Simulation summary

Compound  Space group  Functional  C$_{13}$ [GPa]  C$_{33}$ [GPa]  C$_{44}$ [GPa]  Direction-averaged Drude plasma frequency [eV]  in-plane Drude plasma frequency [eV]  ω$_p$ ∥ c [eV]
tetragonal Pd$_2$CuAl  I4/mmm, #139  PBEsol  164.7  209.6  101.3  6.942  5.882  8.683